Calculated properties

Formula, Space group, System, Functional, Remark, Result
HI on the Si-terminated tetragonal WSi2(112) surface at an initial O coverage of 14.5 atoms/nm², -, supercell area of 1.24 nm², optB88-vdW//rev-vdW-DF2, the same calculation in rev-vdW-DF2 missed its lab check on clean surfaces; the surface itself rearranges; the layer has a lower arrangement that the search missed; may include a further rebuilding of the surface, adsorbate binding energy (negative = attractive) -0.45 eV
gallium nitride GaN, -, "(As_{N} + P_{N}) complex, charge +1, spin 1/2, about C1 symmetry, nucleus: Ga with 3 N at 1.92 Å and 1 As at 2.35 Å, 2.35 Å from the atom with the most spin", DD-PBE0 on HSE06 geometries, the isotropic part lacks core polarization, isotropic hyperfine parameter a(⁶⁹Ga) 70.7 MHz; ⁶⁹Ga anisotropic hyperfine parameter b (A∥ = a + 2b) 27.4 MHz
"fluorinated rutile GeO2(110), with 5.6 terminal F and 5.6 bridging F per nm²", -, "band of the symmetric Ge-F stretch of F bonded to two Ge (6 modes per cell), 1.1 nm² surface cell", GGA-PBEsol, not checked against measurements, IR intensity per cell with the field normal to the surface 61 km/mol
Ca adatom on a free-standing 1H-WSe2 monolayer containing a single top-layer Se vacancy, -, "adsorption from the upper side, relaxed", r2SCAN+rVV10, this method missed its lab check, z (mid-plane of the sheet = 0) 2.51 Å
amorphous gallium zinc oxide with an atomic Ga:Zn ratio of 2:1, -, "Ga atom (bonded to 4 O; 3.63 Å from the defect) at an O vacancy (charge +2; the missing O was bonded to 2 Ga and 2 Zn; nearest metals Ga at 2.1 Å, Ga at 2.3 Å, Zn at 2.4 Å, Zn at 2.7 Å and Ga at 3.6 Å)", LAK on r2SCAN geometries, such values missed their lab check; a learned potential made the glass, quadrupole interaction constant C_Q of the ⁷¹Ga nucleus 21.3 MHz
a 5-atom Fe cluster on β-Si3N4(10-10) with 4.5 NH2 and 4.5 NH per nm², -, unreacted with the surface, GGA-PBEsol, the same calculation in r2SCAN+rVV10 missed its lab check; may include a change of the surface itself; the flat form isn't level, energy of the non-flat (heaped or upright) geometry referenced to the flat-lying geometry -2.13 eV
bare Ag(111) facet, -, "reaction N2H4 → NHNH2* + H* (dissociative adsorption), 1.15 nm² supercell", transition-state theory on rev-vdW-DF2//r2SCAN+rVV10, r2SCAN+rVV10 missed its lab check on barriers, log10(k/s⁻¹) from the adsorbed state at 300 °C 0.5; log10(k/s⁻¹) from the adsorbed state at 400 °C 2.4
tetragonal SrTiO3, I4/mcm, "Ni on Ti's site, net spin 1 μB at charge -1 and 2 μB at charge -2", r²SCAN, "one charge is never the lowest (negative U); depends on the cell's size; may include a distortion of the host itself; such barriers missed their lab check, and real ones can be far lower", "classical electron capture barrier at charge -1 from the configuration coordinate diagram 0.08 eV; Marcus barrier for conduction-band electron capture by the -1 charge state 0.10 eV; classical activation energy for hole capture at charge -2, from the CC diagram 0.01 eV; E_b (Marcus), hole capture, q = -2 0.01 eV"